First-principles data

We ran diffusion Monte Carlo on cohesion (with LDA's fixed nodes, against r2SCAN) on Ba5SiO4Cl6 (C2/c) and found that its change in cohesive energy on going from DFT to diffusion QMC is -0.06 eV/atom.